Compound  Symmetry  Functional  Energy of mixing from InAl3As2Sb2 and InAl3P2Sb2 in the Pmm2 structure [meV/atom]  Hole mass (harmonic mean over directions) [m_e]  Highest zone-centre vibration of the computed cell [cm⁻¹]
InAl$_{3}$AsPSb$_{2}$  Pmm2  LDA  0.663  0.176  393.1